Simulation summary

We ran r2SCAN + Boltzmann transport on B32 LiAl(110) with a flat, clean surface (primitive surface cell) (remark: this method missed its lab check on pure metals) and found that its surface diffuseness 1 − p (0 = fully specular) is 0.606, its one surface's contribution to (ρ − ρ<sub>0</sub>)d in a thick film, averaged over all current directions is 48.07 μΩ cm nm, its thickness-normalised excess resistivity Δρ·d for one surface of a thick film, current in the [1-10] direction is 31.58 μΩ cm nm, its thickness-normalised excess resistivity Δρ·d for one surface of a thick film, current in the [001] direction is 64.67 μΩ cm nm, its fraction of drift momentum lost in electron scattering, 1 - p, before relaxation (0 if specular) is 0.592 and its thickness-normalised excess resistivity Δρ·d for one surface of a thick film, 100% diffuse scattering is 79.36 μΩ cm nm. We ran PBE0-D3(BJ)//ωB97X-D3(BJ) on the polar dissociation of an isolated AsO<sub>2</sub> molecule to AsO⁺ and O⁻ by electron impact (remark: not checked against measurements) and found that its thermochemical threshold E<sub>th</sub>(0 K) is 10.74 eV. We ran rev-vdW-DF2//r2SCAN+rVV10 on the reaction OH(surface) + HF(g) → F(surface) + H2O(g) on 4H-SiC(0001) with 6.1 F atoms/nm² in place of OH in an initial monolayer of one OH per surface Si (0.98 nm² cell) (remark: r2SCAN+rVV10 missed its lab check on metals; on the hexagonally stacked one of this polytype's two terraces; the starting surface has a lower form) and found that its mean reaction energy between zero coverage and this coverage is -0.20 eV and its mean reaction energy between 3.1 nm⁻² and this coverage is -0.20 eV. When N<sub>i</sub> in rhombohedral yttrium oxide fluoride (R-3m) is calculated with DD-RSH-CAM (remark: a lower state may be missing; a further charge may be stable; the carriers may be the host's own; a charge may not be stable; this method missed its lab check), the upper limit of the stable charge-state range is 3 e. We ran r2SCAN+rVV10 on a surface Si atom (bonded to Cl and 2 Si, and to O of the adsorbate; 1.9 Å below the adsorbate-free surface's top heavy atom) beside reacted EtCOOH (inserted into a surface Si-Si bond) on Cl-terminated Si(100)-(2×1) (one Cl per dimer atom) (coverage 0.85 per nm²) (remark: other products may be lower) and found that its interatomic distance between bonded Si and Cl atoms is 2.04 angstrom, its shortest Si–Si bond length is 2.32 angstrom, its longest Si–Si bond length is 2.36 angstrom and its d(Si–O_ads) is 1.65 angstrom. We ran one-shot HSE06 on r2SCAN+rVV10 orbitals and geometries on a freestanding (100)-oriented Hf<sub>0.5</sub>Zr<sub>0.5</sub>O<sub>2</sub> thin film 8 cation layers thick, cut from the ferroelectric orthorhombic Pca2_1 phase (polar axis c, Hf and Zr in alternate planes, with 2 × (O replaced by 2 F) on each face per 26 Å² cell) (remark: this method missed its lab check; the k-mesh can miss a band edge) and found that its E<sub>vac</sub> − E<sub>VBM</sub>(bulk) at the positive polar surface is 10.06 eV and its ionisation energy from the bulk band edge (polarisation's negative face) is 10.25 eV. We ran r2SCAN on an O atom (bonded to 4 In; 3.42 Å from the defect) at an O vacancy (charge 0; the missing O was bonded to 3 In; nearest metals In at 1.5 Å, In at 1.9 Å, In at 2.9 Å, In at 3.5 Å and In at 3.7 Å) in amorphous In-Ga-Zn-O (In:Ga:Zn = 4:1:1) (remark: such values missed their lab check; a learned potential made the glass; the structure isn't a minimum in HSE06) and found that its ¹⁷O NMR quadrupolar coupling parameter C_Q is -1.98 MHz and its asymmetry η<sub>Q</sub> of the quadrupole coupling tensor is 0.39. When adsorbed CH on ε-TaN(10-11) (N termination) is calculated with r2SCAN+rVV10//rev-vdW-DF2 (remark: the same calculation in rev-vdW-DF2 missed its lab check), the formation energy w.r.t. CH<sub>4</sub>(g) + H<sub>2</sub>(g) is 0.22 eV. When NiCp2 adsorbed on α-cristobalite SiO2(101) with 4.9 single silanols per nm² (coverage 0.61 per nm², intact) is calculated with r2SCAN+rVV10, the adsorbate net charge from Bader analysis is 0.03 e, the adsorption-induced change in vacuum level, ΔE<sub>vac</sub> is -0.44 eV and the absolute Hirshfeld spin moment of the adsorbate is 1.98 μ_B. When As<sub>i</sub> in ZB indium(III) phosphide is calculated with r2SCAN+rVV10 with HSE06 band edges (remark: a lower state may be missing; a charge may not be stable; an unsure finite-size correction; the guest may have taken a host atom's site), the E(+3/+2) - E<sub>VBM</sub> is 0.21 eV and the E<sub>CBM</sub> - E(+3/+2) is 1.21 eV. When the aqueous conversion of [Ni(C4H4O5)(H2O)5] (octahedral, triplet, ligand bound by 1 carboxyl O, protonated at alcohol O) to [Ni(C4H4O5)(H2O)4] (octahedral, triplet, ligand bound by 1 alcohol OH and 1 carboxyl O, protonated at coordinated alcohol O) (balanced by liquid water; ligand, in any protonation state: L-malate) is calculated with ωB97M-V/SMD//B3LYP-D4 with no outer waters (remark: not checked against measurements), the ΔG⦵ at 25 °C is 8.6 kJ/mol. When B2* on the Ni-terminated δ-Ni<sub>2</sub>Si(100) surface (axes b < a < c) is calculated with optB88-vdW//rev-vdW-DF2 (remark: the same calculation in rev-vdW-DF2 missed its lab check), the formation energy w.r.t. BH<sub>3</sub>(g) + H<sub>2</sub>(g) is -0.76 eV. When Cl adlayer on the Mo(321) surface (1.11 nm² cell) is calculated with rev-vdW-DF2 (remark: a forced packing, past saturation), the WF at 16.2 per nm² is 4.86 eV and the average net Bader charge on each adsorbate at 16.2 nm^-2 is -0.50 e. We ran CCSD(T)//ωB97X-D3(BJ) on the gas-phase dissociation PH2(SiH3) → PH2 + SiH3 (remark: not checked against measurements) and found that its bond dissociation energy at 0 K is 2.98 eV. When Pca2₁ HfO<sub>2</sub> ((011) film at -1% biaxial strain, single domain, axis 1 the long one and 3 along the polarization as counted from fluorite) is calculated with LDA (remark: not checked against measurements), the elastic tensor component C<sub>44</sub> is 97 GPa, the elastic tensor component C<sub>55</sub> is 107 GPa and the elastic tensor component C<sub>66</sub> is 151 GPa. When gaseous Re(OH)3 (name: trihydroxorhenium) is calculated with CCSD(T)//ωB97X-D3(BJ) (remark: not checked against measurements), the VIE is 7.77 eV, the vertical electron affinity (VEA) is 0.45 eV, the electron affinity E(optimized neutral) − E(optimized anion) is 0.70 eV and the VDE (anion) is 1.66 eV. When [Al(N(CH<sub>3</sub>)<sub>2</sub>)2I] adsorbed on the Al<sub>3</sub>Sc(111) slab with both Al and Sc in its terminating layer is calculated with rev-vdW-DF2 (remark: this method missed its lab check; some starts fell apart, so it may be short-lived), the ΔE<sub>ads</sub> (negative for stable adsorption) is -2.20 eV and the formation energy with Al(s), CH<sub>4</sub>(g), NH<sub>3</sub>(g), HI(g) and H<sub>2</sub>(g) as reference species is 0.09 eV. When As<sub>In</sub> in zinc-blende indium(III) antimonide (F-43m) (in the growth that favours it most, with chemical potentials relative to the elements of -0.32 eV for As and -0.41 eV for In) is calculated with r2SCAN+rVV10 with HSE06 band edges (remark: an unsure finite-size correction; not checked against measurements), the formation energy at the VBM for charge state 0 is 1.60 eV and the formation energy at the VBM for charge state -1 is 2.78 eV. We ran r2SCAN with semicore states on a Zn atom (bonded to 5 O at 2.02 to 2.33 Å) in amorphous In-Ga-Zn-O (In:Ga:Zn = 1:1:4) (defect-free, quenched sample 1) (remark: such values missed their lab check; a learned potential made the glass) and found that its ⁶⁷Zn C_Q is 8.3 MHz. We ran rev-vdW-DF2 on AlBr<sub>3</sub> on the Al-terminated (110) surface of Al<sub>3</sub>Ti (remark: this method missed its lab check on binding energies) and found that its free energy of adsorption with harmonic vibrational contributions at 200 °C and 10 Pa is -0.90 eV, its free energy of adsorption with harmonic vibrational contributions at 300 °C and 10 Pa is -0.65 eV and its free energy of adsorption with harmonic vibrational contributions at 400 °C and 10 Pa is -0.39 eV. When the gas-phase dissociation CoBr3⁻ → CoBr2⁻ + Br is calculated with ωB97M-V//ωB97X-D3(BJ) (remark: not checked against measurements; unsure, as CCSD(T) disagrees), the dissociation energy at 0 K is 3.01 eV. When the PtSi(011) slab with one F atom substituted at the Pt site 4.0 Å below its Si-terminated surface (axes b < a < c, F relaxes off the site) is calculated with BEEF-vdW on rescaled rev-vdW-DF2 geometries (remark: the same calculation in rev-vdW-DF2 missed its lab check on pure metals), the substitutional formation energy E<sub>f</sub> (μ_F from gaseous HF minus 1/2 H<sub>2</sub>, μ_Pt from bulk solid Pt) is 2.31 eV. When the gas-phase dissociative electron attachment e⁻ + Cu(dmap)2 → Cu(dmap)⁻ + dmap (dmap: 1-dimethylamino-2-propoxo) is calculated with B2GP-PLYP-D3(BJ)//ωB97X-D3(BJ) (remark: not checked against measurements), the thermochemical threshold E<sub>th</sub>(0 K) is 2.97 eV. When gaseous GeHBr⁺ (doublet, cation of: bromogermylene) is calculated with ωB97X-D3(BJ), the interatomic distance d(Ge-H) is 1.566 angstrom, the interatomic distance d(Ge-Br) is 2.192 angstrom and the θ_Br-Ge-H is 116 degrees. When the reaction SbBr(g) → Sb(g) + Br(g) is calculated with B2GP-PLYP-D3(BJ)//ωB97X-D3(BJ) (remark: not checked against measurements), the bond dissociation energy at 0 K is 2.61 eV. We ran optB88-vdW//rev-vdW-DF2 on CH3OH adsorbed on Si-terminated NbSi2(10-12) (remark: the same calculation in rev-vdW-DF2 missed its lab check on binding energies) and found that its free energy of adsorption with harmonic vibrational contributions at 200 °C and 10 Pa is 0.57 eV, its free energy of adsorption with harmonic vibrational contributions at 300 °C and 10 Pa is 0.80 eV and its free energy of adsorption with harmonic vibrational contributions at 400 °C and 10 Pa is 1.03 eV. We ran r2SCAN+rVV10//rev-vdW-DF2 on CF<sub>2</sub> on the (111) surface of rhodium (remark: the same calculation in rev-vdW-DF2 missed its lab check; the slab's lower magnetic state isn't used) and found that its ΔE<sub>form</sub> with HF, CH<sub>4</sub> and H<sub>2</sub> gases as the energy reference is 1.87 eV. We ran HSE06 ΔSCF on r2SCAN geometries on an O atom (neighbours Ga at 1.88 Å (which has 4 O), In at 2.21 Å (6 O), In at 2.22 Å (6 O), In at 2.36 Å (6 O)) in amorphous In-Ga-O with In:Ga = 1:1 (defect-free, quenched sample 3) (remark: not checked against measurements; a learned potential made the glass) and found that its ΔE<sub>B</sub>(O 1s) with respect to the pristine-film O average is 0.46 eV. We ran RPBE//rev-vdW-DF2 on dissociation of adsorbed Si<sub>3</sub>H<sub>8</sub> into SiH<sub>3</sub>SiH<sub>2</sub>SiH<sub>2</sub>* and H* on Si-terminated C54 TiSi<sub>2</sub>(111) (remark: it probably has a faster way to split) and found that its transition-state level on the energy profile, with the gas-phase reactant as zero is 0.55 eV. When the reaction Ni(EtCp)2* + O* → Ni(cyclo[C(CHCH3)CHCHCHCH])(EtCp)* + OH* on Ni(111) is calculated with rev-vdW-DF2 (remark: this method missed its lab check; the barrier may be too low, as DFT didn't follow the whole path), the barrier height from the separately adsorbed reactants is 0.92 eV. We ran ωB97M-V//r2SCAN+rVV10 on the etch step (*Si)2GeF2 + HF(g) → (*Si)GeF3 + *SiH (HF breaking the Ge-Si back bond; once the site has reacted with 1 HF) on Si<sub>0.5</sub>Ge<sub>0.5</sub>(100)-(2×1) with one H per dimer atom (at a site where one Ge atom starts bonded to F at 1.74, F at 1.76, Si at 2.39, Si at 2.39 Å, 1.22 nm² cell) (remark: not checked against measurements; one random arrangement of the alloy) and found that its reactant adsorption energy before reaction (negative means binding) is -0.43 eV and its ΔE from the separated reactants to the product is -0.34 eV. We ran CCSD(T)//PBE0-D3(BJ) on the gas-phase reaction SiH3(nBu) → SiH4 + C4H8 (C4H8: 1-butene) (remark: not checked against measurements) and found that its reaction enthalpy change, ΔH<sub>rxn</sub> (298 K) is 110.5 kJ/mol.